Simulation summary

| Formula | Symmetry | Theory | Remark | Mixing energy relative to Ti2O3 and In2O3 in the R-3c structure [meV per atom] |
|---|---|---|---|---|
| TiIn3O6 | R3, No. 146 | RPBE+U | doubtful: it includes the strain energy of another functional's geometry | 18.50 |